crystal & case & theory & remark & Si 2p binding energy shift relative to the average inside the Si layer [eV] \\
\hline
HfO$_2$/SiO$_2$/(110) Si heterostructure & Si atom (bonded to 4 O at 1.60 to 1.64 Å; 2.4 Å into the amorphous SiO2 from the Si/SiO2 interface at the channel's lower face) in a stack & r2SCAN ΔSCF on HSE06 geometries & atoms' shifts narrowly missed their lab check; one small model of the interface; the frozen core made Si's shifts 12% too large in test molecules; includes this model's interface dipole & 3.63 \\
SiO$_2$-covered Si(001) & Si atom (bonded to 4 O at 1.61 to 1.64 Å; 2.0 Å into the amorphous SiO2 from the interface) in a stack & HSE06 ΔSCF & atoms' shifts narrowly missed their lab check; one small model of the interface; the frozen core made Si's shifts 12% too large in test molecules; includes this model's interface dipole & 4.25 \\